Computed values

compound & space group & case & method & remark & result \\
\hline
Cd2ZnTe3 & Imm2 & (100) surface, 4.5 Å film & DFT-PBE & doubtful: it includes the strain energy of another functional's geometry & surface energy per unit area 0.24 J/m2 \\
Cs2CdClF3 & Immm & - & SevenNet-l3i5 (machine-learned potential) & - & maximum phonon frequency at Γ (simulation cell) 289.6 1/cm \\